DFT results

PET-OMAD-S (machine-learned potential) predicts that YInAlN3 (No. 44) has a volume of 11.8 Å³ per atom.
DFT-PBEsol gives Ga2SbAs (P3m1) (P3m1 order with 12% unlike pairs) an energy of formation of -0.18 eV per atom.
PBE+U predicts that AgCoTi2F11 (No. 12) has a largest spin moment on one atom of 2.810 μB.
revTPSS gives Ga2AlB3N6 (No. 156) a computed smallest direct gap of 2.567 eV.
AM05 gives rock salt vanadium monohydride a volume of 7.5 Å³ per atom.
DFT-r2SCAN predicts that TiW2NbO8 (No. 47) has an energy of formation of -2.49 eV per atom.
DFT-r2SCAN predicts that LuPdIn (No. 189) (+2% biaxial strain in the (0001) plane, other dimensions held) has a computed band gap of 0.00 eV.
DFT-PBE gives rubidium hexafluorozirconate (Rb2ZrF6) (No. 164) a mean electron mass of 3.40 electron masses.